First-principles data

monoclinic zirconium oxide [P2_1/c, monoclinic], Sb incorporated on the Zr sublattice (Sb(Zr)), charge +1, atom: Zr with 7 O at 2.04 to 2.26 Å, 3.9 Å from the defect; r2SCAN meta-GGA; Bader charge of Zr (ground state): 2.67 e; change in the Bader charge of Zr (from the perfect crystal): 0.01 e